Computed values

| Compound | Symmetry | Theory | Result |
|---|---|---|---|
| Nb3In | Cmcm | DFT (r2SCAN) | nearest neighbours (Nb–Nb) 2.81 Å; nearest neighbours (Nb–In) 2.86 Å |
| LiLuPdSi | F-43m | DFT (r2SCAN) | nearest neighbours (Li–Lu) 2.74 Å; nearest neighbours (Li–Si) 2.74 Å; nearest neighbours (Lu–Pd) 2.74 Å |